{"formula": "a-InGaZnO (In:Ga:Zn = 2:1:3)", "case": "O atom (bonded to 2 In and 1 Ga; 2.55 Å from the defect) at an O vacancy holding two H (charge 0; as two H on metals; the missing O was bonded to 1 In, 1 Ga and 2 Zn; nearest metals Ga at 1.9 Å, Zn at 2.1 Å, Zn at 2.1 Å, In at 2.4 Å and Zn at 3.3 Å)", "xc": "r2SCAN", "remark": "such values missed their lab check; a learned potential made the glass", "nuclear quadrupole coupling constant C_Q of ¹⁷O [MHz]": 4.92, "EFG asymmetry parameter η": 0.80}
{"formula": "an adlayer of atomic N on Si-terminated NiSi2(111)", "case": "1.15 nm² cell", "xc": "RPBE//rev-vdW-DF2", "remark": "not checked against measurements", "average formation energy per adsorbate at a coverage of 0.9 nm⁻², relative to gas-phase N2 [eV]": 0.87}
{"formula": "sapphire (Al2O3)", "case": "Al-site C paired with an O self-interstitial, charge +2, C1 symmetry, local vibrational mode: the 5th highest of 5", "xc": "r2SCAN", "remark": "may lie within the host's longitudinal optical band", "fraction of the mode's kinetic energy on an O atom 1.40 Å from the defect's C (larger fraction of 2 such atoms)": 0.28, "KE(O)/KE(mode) for O at 1.40 Å from defect C (lower ratio of 2 such atoms)": 0.20, "mode kinetic energy fraction on O at 1.37 Å from the defect's C": 0.18, "fraction of the mode's kinetic energy localized on the defect's O atom": 0.15, "mode kinetic energy fraction on O at 1.43 Å from the defect's O": 0.11}
{"formula": "CoAl(001)/BaTiO3(001)/CoAl(001) capacitor (P4mm film, Co-terminated electrodes) under short-circuit boundary conditions", "case": "16 cation planes thick, ending in TiO2 below and BaO above, CsCl-type CoAl strained to fit the film, abrupt single-domain model, polarized away from the top interface", "xc": "PBEsol with a finer k-mesh on r2SCAN+rVV10 geometries", "remark": "the same calculation in HSE06 missed its lab check; sensitive to spin; carriers spilled into the film in r2SCAN+rVV10, so barriers and fields reflect a pinned band edge, not the interface", "Φn (P pointing away from the interface) [eV]": 0.40, "electron Schottky barrier height with polarization pointing toward the interface [eV]": -0.12, "p-type Schottky barrier with polarisation pointing away from the interface [eV]": 1.41, "p-type Schottky barrier with polarisation pointing towards the interface [eV]": 1.93}
{"formula": "isolated slab with 8 metal-atom layers built from bulk P42/nmc HfO2 in the (100) orientation", "case": "indexed with a = 3.6 Å, b = 3.6 Å, c = 5.2 Å, no adsorbates", "xc": "PBEsol on r2SCAN+rVV10 geometries", "remark": "not checked against measurements; the film left that phase as it relaxed, and what it became depends on the search", "slab energy in excess of the bulk crystal divided by the total area of both surfaces [J m-2]": 1.230, "energy with respect to the bulk monoclinic (P21/c) phase [meV per cation]": 487.6, "absolute electrostatic potential energy difference between the vacuum regions on either side of the slab [eV]": 0.00}
{"formula": "gas-phase dissociation AlH(NEt2)⁻ → AlH⁻ + NEt2", "xc": "ωB97M-V//ωB97X-D3(BJ)", "remark": "not checked against measurements", "energy change on dissociation at 0 K [eV]": 3.36}
{"formula": "gaseous NbOF", "case": "name: fluorooxoniobium", "xc": "binary-encounter-Bethe (BEB) theory on Hartree-Fock orbitals with an ωB97M-V threshold", "remark": "not checked against measurements; Hartree-Fock's electronic state may differ from DFT's", "peak electron-impact TICS [Å²]": 6.72, "peak position of the electron-impact ionization cross section [eV]": 90}
{"formula": "4H-SiC", "sg": "P63mc", "case": "F migration by the interstitial mechanism, path: the lowest for long-range travel within one plane, charge -1", "xc": "r2SCAN", "remark": "a rival form or path lies close; not checked against measurements", "activation volume for migration (positive when the barrier increases with pressure) [Å3]": 4.9, "strain derivative of the migration barrier for biaxial strain in the (001) plane (tensile positive) [meV/%]": 91, "min. dE_m/dε over orientations (uniaxial stress ∥ [100], tensile ε > 0) [meV/%]": 32, "(∂Em/∂ε)_max over orientations, uniaxial stress along [100], tension positive [meV/%]": 45}
{"formula": "oxidative addition reaction Pt(PF3)3 + Si2H6 → Pt(SiH3)2(PF3)3 in the gas phase", "xc": "ωB97X-D3(BJ)", "S(TS) − S(separated reactants) at 298 K and 1 bar on the singlet spin surface [J/(mol K)]": -162.3, "ΔZPE‡ (singlet, relative to separated reactants) [kJ/mol]": 5.0}
{"formula": "Cu", "sg": "Fm-3m", "case": "in tension along [111], other stresses relaxed", "xc": "r2SCAN", "remark": "past the first instability in r2SCAN", "volume change at 22.5% tensile strain [%]": 15.2, "volume change at 25% tensile strain [%]": 17.1, "volume change at 27.5% tensile strain [%]": 19.1}
{"formula": "diamond-cubic Ge", "case": "Sb at a substitutional site, q = +1", "xc": "HSE06", "radial distance R of the 4 nearest Ge atoms from Sb [angstrom]": 2.62, "longitudinal force constant ΦL(Sb–Ge) for the 4 Ge atoms nearest to Sb [eV/Å²]": 6.7}
{"formula": "bare molybdenum(110)", "case": "reaction Mo(CO)6 → Mo(CO)6* (between the inhibitors) at a full inhibitor layer of butylamine (bound by BuNH2 → C4H10N* + ½ H2; 5.9 per nm²), less one molecule per cell,, 1.54 nm² periodic slab model", "xc": "rev-vdW-DF2//r2SCAN+rVV10", "remark": "not checked against measurements", "ΔE_rxn (separated reactants → adsorbed products) [eV]": -2.80}
{"formula": "reaction AlH(Me-amd)* → Al(Me-amd)* + H* on Al/Ir-terminated IrAl(110)", "case": "Me-amd: N,N'-dimethylacetamidinate", "xc": "harmonic transition-state theory on rev-vdW-DF2", "remark": "this method missed its lab check on barriers; a bond is so stretched that an adsorbate may be little more than its pieces", "log10(kf/s⁻¹) at 200 °C": 11.7, "log10(kf/s⁻¹) at 300 °C": 12.0, "log10(kf/s⁻¹) at 400 °C": 12.2}
{"formula": "clean (110) surface of RuAl", "case": "surface Ru atom (bonded to 6 Al and 4 Ru, and to C of the adsorbate; 0.1 Å above the adsorbate-free surface's top heavy atom; Ru-Al 2.54 to 2.64 Å, Ru-Ru 2.92 to 3.11 Å, Ru-adsorbate C 2.29 Å) beside reacted W(CO)6 (split into C4O4W (on Al and Ru) and 2 × CO (on Ru)), areal coverage of 1.00 per square nanometer", "xc": "RPBE ΔSCF on r2SCAN+rVV10 geometries", "remark": "its lab check passed, but had no case like this; its calibration, in a metal, may not carry over; other products may be lower", "Fermi-referenced Ru 3d5/2 XPS binding energy calibrated to a single measured peak [eV]": 278.63}
{"formula": "atomic Cl adsorbed on Al/Sc-terminated Al3Sc(111) precovered with 12.1 N per nm²", "case": "1.16 nm² cell", "xc": "optB88-vdW//rev-vdW-DF2", "remark": "the same calculation in rev-vdW-DF2 missed its lab check on clean surfaces; the surface itself rearranges; the layer rearranges into a lower form than its reference; the layer has a lower arrangement that the search missed; may include a further rebuilding of the surface", "adsorption energy (negative values indicate binding) [eV]": -4.75, "change in adsorption energy relative to the clean surface (positive = weaker binding) [eV]": -0.73}
{"formula": "aqueous cleavage of the Si-O bond of Si(CH3)2(CH2OC(O)(C(CH3)(=CH2)))-OCH3 by OH⁻", "case": "3 added explicit waters, c(etchant) = 1 mol/L, along the associative path", "xc": "r2SCAN-D4/SMD//B3LYP-D4", "remark": "this method missed its lab check", "ΔG(separated reactants → reactant complex) at 25 °C [kJ/mol]": 24.8, "ΔG_TS1 relative to the sum of the isolated reactants (Si–O bond making, T = 25 °C) [kJ/mol]": 51.5, "Gibbs energy of the addition intermediate at 25 °C measured from the isolated reactants [kJ/mol]": 43.0, "G(TS2) − G(separated reactants) for the Si–O bond-breaking step at 25 °C [kJ/mol]": 44.2, "Gibbs free energy change from the separated reactants to the product complex at 25 °C [kJ/mol]": -7.5}
{"formula": "the aqueous conversion of [TiO(CHO2)(OH)(H2O)3] (distorted octahedral, singlet, ligand bound by 1 carboxyl O) to [TiO(CHO2)(OH)(H2O)2] (square pyramidal, singlet, ligand bound by 1 carboxyl O)", "case": "balanced by liquid water; ligand, in any protonation state: formate", "xc": "LC-ωPBE-D3(BJ)/SMD//B3LYP-D4 with no outer waters", "remark": "not checked against measurements", "standard Gibbs energy change (ΔG°, 25 °C) [kJ/mol]": -4.3}
{"formula": "elementary step Ti(CH3)Cl3* + SiCl3* → Ti(CH3)Cl2* + SiCl4* on Si-terminated C54-TiSi2(111)", "xc": "RPBE//rev-vdW-DF2", "remark": "only an estimate, as no saddle converged", "activation energy relative to the separately adsorbed reactants [eV]": 1.75}
{"formula": "a 3-atom In cluster on bare ZrN(100)", "case": "lowest form found, unreacted with the surface", "xc": "RPBE", "remark": "the same calculation in r2SCAN+rVV10 missed its lab check", "average adatom–adatom binding energy per atom of the cluster, isolated-adatom reference (positive = attractive) [eV]": 0.29, "E_detach (one atom to an isolated adatom) [eV]": 0.31, "per-atom atomization energy of the supported cluster, to free atoms and the bare surface [eV]": 1.90}
{"formula": "the reaction CF4* → CF3* + F* on Rh(111)", "xc": "harmonic transition-state theory on r2SCAN+rVV10//rev-vdW-DF2", "remark": "the same calculation in rev-vdW-DF2 missed its lab check on barriers; the energy of spin polarization is rev-vdW-DF2's; may be too high, as its change with spin is borrowed; the slab's lower magnetic state isn't used", "log10(kf/s⁻¹) at 200 °C": -10.0, "log10(kf/s⁻¹) at 300 °C": -5.9, "log10(kf/s⁻¹) at 400 °C": -2.9, "300 °C reverse rate constant per site at unit coverages, log10(k/s⁻¹)": -9.2, "log10 of the probability of reaction per surface impingement from the gas at 300 °C": -18.5}
{"formula": "zinc indium gallium oxide (ZnInGaO4)", "sg": "R3m, no. 160", "case": "In-site Al, ordered structure, neutral charge state, defect concentration 1×10²⁰ cm⁻³", "xc": "HSE06 (partly with r2SCAN force constants) + T-matrix and Boltzmann transport", "remark": "the same calculation in r2SCAN missed its lab check; the real, disordered material conducts heat much less well", "lattice thermal conductivity perpendicular to the c axis at 300 K [W/m-K]": 25.9, "lattice thermal conductivity along the c axis at 300 K [W/m-K]": 18.7}
{"formula": "gas-phase dissociative ionization e⁻ + SiH2(NMe2) → SiH(NMe2) + H⁺ + 2 e⁻", "xc": "CCSD(T)//ωB97X-D3(BJ)", "remark": "not checked against measurements", "thermodynamic threshold energy at 0 K [eV]": 15.70}
{"formula": "(3 OH + H2O)/GaN(0001) with one adsorbate atop every surface Ga", "case": "band of the bend of OH bonded to Ga (mixed with the wag of OH2 bonded to Ga; the higher in wavenumber of 2 such; 7 modes per cell), slab model with a cell area of 1.0 nm²", "xc": "rev-vdW-DF2", "remark": "the slab has an unscreened polarization field", "harmonic vibrational frequency (intensity-weighted average) [1/cm]": 968}
{"formula": "amorphous MoO3 with 4.1 OH per nm² (a model of molybdenum's native oxide)", "case": "reaction [C4H9O3P]H* + MoO2Cl2 → [C4H9O3P]MoO2Cl* + HCl at a full inhibitor layer of butylphosphonic acid (bound by BuPO3H2 + OH* → PC4H10O3* + H2O; 3.4 per nm²), less one molecule per cell,, 1.46 nm² cell", "xc": "optB88-vdW//r2SCAN+rVV10", "remark": "not checked against measurements; a structure isn't fully relaxed; one patch of a glass that a learned potential made; the reference layer relaxed to a lower form", "reaction energy between isolated reactants and isolated products [eV]": -0.20}
{"formula": "O interstitial in amorphous Ga-Zn-O (Ga:Zn = 1:5)", "case": "at a site where it rests at charge 0 as a peroxide ion, with O bonded to Zn at 1.93 Å, Zn at 1.95 Å, and O bonded to Zn at 1.95 Å, Ga at 1.98 Å, Fermi level at the conduction band minimum, against ½O2", "xc": "HSE06", "remark": "a learned potential made the glass; not checked against measurements, and a related check on crystals missed; one site in one model", "defect formation energy E^f[X^q] for q = 0 [eV]": 0.86, "defect formation energy E^f[X^q] for q = -2 [eV]": -1.18}
{"formula": "Zr2Al4C5", "sg": "R-3m", "case": "r2SCAN structure", "xc": "LAK", "product of bulk resistivity and electron mean free path for current along a, with constant mean free path [×10⁻¹⁶ Ω m²]": 33.4, "product of bulk resistivity and electron mean free path for current along c, with constant mean free path [×10⁻¹⁶ Ω m²]": 112, "resistivity times electron mean free path (same λ for all states, from the directional mean of the conductivity) [×10⁻¹⁶ Ω m²]": 43.6}
{"formula": "zinc-blende Ge0.5Si0.5", "sg": "F-43m, no. 216", "case": "Si-site Bi, using elemental reference phases for the atomic chemical potentials", "xc": "rev-vdW-DF2 with HSE06 band edges", "remark": "not checked against measurements", "ΔHf (EF = E_VBM + Eg/2) [eV]": 1.42, "energetically most favorable charge state, Fermi level halfway between VBM and CBM [e]": 1}
{"formula": "otherwise H-covered Si(001)-2×1", "case": "reaction SiH3Cl(g) → SiH3* + Cl* (dissociative adsorption) at the two atoms of one dimer (bare Si and bare Si), 2.36 nm² cell", "xc": "HSE06-D3(BJ)//r2SCAN+rVV10", "remark": "r2SCAN+rVV10 missed its lab check on barriers", "activation energy from the adsorbed state [eV]": 0.19, "relative energy of the transition state (zero = separated reactants) [eV]": -0.42, "activation energy of the reverse reaction [eV]": 2.19, "overall kinetic barrier (largest cumulative energy climb between any state and a later one) [eV]": 0.19}
{"formula": "SiCO glass without hydrogen (carbon content 9 at.%, represented by Si42C10O64)", "case": "one CH4 molecule, lowest-energy interstitial site of one cell, centre 3.44 Å from the nearest pristine host atom, shortest contact with the host H···O 2.61 Å", "xc": "r2SCAN on r2SCAN+rVV10 geometries", "remark": "not checked against measurements; the glass is a bond-switching model", "energy of solution from the gas phase (negative if energetically favourable) [eV]": -0.09}
{"formula": "gas-phase ligand exchange between Hf(CH3O)4 and Al(CH3)3 to form Hf(CH3O)3(CH3) and Al(CH3O)(CH3)2", "xc": "PW6B95-D3(BJ)//ωB97X-D3(BJ)", "remark": "not checked against measurements", "molar reaction enthalpy ΔrH at T = 298 K [kJ/mol]": 25.2}
{"formula": "Mg2Ga5", "sg": "I4/mmm", "case": "r2SCAN structure", "xc": "r2SCAN + Boltzmann transport with a constant mean free path", "remark": "this method missed its lab check; a component's sign depends on the scattering that is assumed", "ordinary Hall coefficient R0 at 295 K in a weak field parallel to a (negative for electron-like carriers) [×10⁻¹⁰ m³/C]": 4.84, "weak-field ordinary Hall constant at 295 K for a c-axis field (positive if hole-like) [×10⁻¹⁰ m³/C]": -0.501, "direction-averaged ordinary low-field Hall coefficient RH at 295 K (negative for electrons) [×10⁻¹⁰ m³/C]": 3.06}
{"formula": "AlN (10-10) surface, NH2:Al = 1:1 and H:N = 1:1 in the top layer, NH2 on Al and H on N", "case": "reaction N-AlMe(OiPr)* + H → N-AlMe* + iPrOH (ligand's removal by a hydrogen atom; following N-H* + AlMe2(OiPr) → N-AlMe(OiPr)* + CH4; the grafted Al is bonded to one N and one NH2 of the surface), 0.93 nm² simulation cell", "xc": "r2SCAN+rVV10", "net Bader charge of the reacting Al atom at the saddle point [e]": 2.48, "net Bader charge of the reacting O atom at the saddle point [e]": -1.27, "net Bader charge of the reacting H atom at the saddle point [e]": 0.12}